Simulation summary

InS in I4/mmm was studied in optB88-vdW (remark: doubtful: it includes the strain energy of another functional's geometry), where its ΔE relative to Pnnm equals 25.70 meV per atom.

pyrite-type lead dioxide in #205 was studied in SevenNet-l3i5 (machine-learned potential), where its ΔE relative to Pnnm equals 34.58 meV per atom.

MgSe₂ in #12 was studied in DFT (LDA) (remark: doubtful: it includes the strain energy of another functional's geometry), where its ΔE relative to Pnnm equals 70.35 meV per atom.

Within HISS, Pt₂B in #225 (remark: doubtful: it includes the strain energy of another functional's geometry) is found to have a ΔE relative to Pnnm of 73.27 meV per atom.

Within DFT-r2SCAN, CaCl2 in P42/mnm is found to have a ΔE relative to Pnnm of 0.930 meV per atom.